Simulation summary

At the r²SCAN+rVV10 level, tetragonal Cl4Pa (space group I4_1/amd) shows a shear modulus of elasticity of 21 GPa and a Young's modulus of 55 GPa.